Crystal, Symmetry, System, Method, Remark, Result
PtRu, #129, "neutral V(Ru) defect, 36-site supercell", DFT (PBEsol), -, density of states within about 0.4 eV of the Fermi level 1.012 states/eV per atom
AuInAg6, #25, -, DFT (r2SCAN), -, density of states within about 0.4 eV of the Fermi level 0.270 states/eV per atom; energy of mixing from Ag3In and Ag3Au in the Pmmn structure 0.279 meV/atom
TaTi2ZrN4, #10, "Bi(Ta) defect, 1 in every 4 substituted", hybrid DFT (HSE06), -, density of states within about 0.4 eV of the Fermi level 0.313 states/eV per atom
YAu2Al4Si, P4/nmm, "neutral Si-on-Au antisite (5-fold site), 32-atom cell", HSE03, -, density of states within about 0.4 eV of the Fermi level 0.253 states/eV per atom
Y2Au, Pnma, "Pd substituting for Au, 1 in 8", HSE12, -, density of states within about 0.4 eV of the Fermi level 0.605 states/eV per atom
Bi3Ca4Ba2F2, #139, "neutral H(i) defect, 33-site supercell", r²SCAN+SOC, -, density of states within about 0.4 eV of the Fermi level 0.432 states/eV per atom
YbCoIn5, P4/mmm, "neutral In-on-Yb antisite, 28-atom cell", TM, doubtful, density of states within about 0.4 eV of the Fermi level 0.514 states/eV per atom
CuCa2O3, #71, "H(O) defect (next to 1 Cu), 16.7% H substitution", r²SCAN+D3(BJ), "doubtful: the average over energy may be far from the value at the Fermi level itself, and can even change the other way", density of states within about 0.4 eV of the Fermi level 0.241 states/eV per atom
Cu3Au-type Ir3Ti, -, "Mn(Ti) defect, 1 in every 8 substituted", vdW-DF-cx, -, density of states within about 0.4 eV of the Fermi level 0.726 states/eV per atom; spin polarisation near the Fermi level 8.73 %; net spin moment of the cell 1.004 μB; largest spin moment on one atom 1.788 μB
Sr2PtNSb, P4/mmm, "Pb substituting for Sb, 1 in 6", r²SCAN+SOC, -, density of states within about 0.4 eV of the Fermi level 0.293 states/eV per atom
V2MoIr, Fm-3m, "W substituting for V, 1 in 16", hybrid DFT (HSE06), -, density of states within about 0.4 eV of the Fermi level 0.774 states/eV per atom
Al2Ta2Ti3C3, #160, "neutral V(C) defect (site 3 of 3), 40-site supercell", SOGGA, -, density of states within about 0.4 eV of the Fermi level 0.436 states/eV per atom
YSc2GaN, P4/mmm, -, DFT (LDA), -, density of states within about 0.4 eV of the Fermi level 0.451 states/eV per atom
VTa7C8, #2, "Si(C) defect (site 4 of 4), 1 in every 16 substituted", HISS, -, density of states within about 0.4 eV of the Fermi level 0.243 states/eV per atom
Pb4Ni3La4, #146, "K(La) defect (7-fold site), 1 in every 12 substituted", vdW-DF-cx, -, density of states within about 0.4 eV of the Fermi level 0.734 states/eV per atom
Co4SiGe, #31, -, DFT (PBEsol), -, density of states within about 0.4 eV of the Fermi level 1.073 states/eV per atom; spin polarisation near the Fermi level -7.88 %; largest spin moment on one atom 0.380 μB; energy of mixing from Co2Si and Co2Ge in the Pnma structure 8.989 meV/atom
In6Se3S5, R3m, "Cd substituting for In (next to 4 S), 1 in 12", DFT (PBEsol), -, density of states within about 0.4 eV of the Fermi level 0.268 states/eV per atom
Zr7C3N4, C2/m, "neutral Zr vacancy (site 1 of 4), 42-atom cell", DFT (LDA), -, density of states within about 0.4 eV of the Fermi level 0.243 states/eV per atom
V10Ge7, #162, "Al(Ge) defect (6-fold site), 7.14% Al substitution", hybrid DFT (HSE06), -, density of states within about 0.4 eV of the Fermi level 0.489 states/eV per atom
MoTa4S3Se7, #8, "Cl(S) defect (site 1 of 3), 1 in every 9 substituted", HSE06+D3(BJ), "doubtful: the cells may differ in a second way, such as a distortion that only some of them made, so their differences needn't come from the stated change", density of states within about 0.4 eV of the Fermi level 0.398 states/eV per atom
Sc2La2Ge2N, #139, "neutral Ge(Sc) defect, 35-site supercell", r²SCAN+SOC, -, density of states within about 0.4 eV of the Fermi level 0.553 states/eV per atom
Ti5Ge2Si, #69, "neutral Ti(Ge) defect, 32-site supercell", SCAN+rVV10, -, density of states within about 0.4 eV of the Fermi level 0.945 states/eV per atom
Co3Rh3Mo2, #187, -, HISS, -, density of states within about 0.4 eV of the Fermi level 0.374 states/eV per atom; spin polarisation near the Fermi level 11.61 %; largest spin moment on one atom 2.116 μB
Sn7Ge6Si3, #156, -, hybrid DFT (HSE06), -, density of states within about 0.4 eV of the Fermi level 0.094 states/eV per atom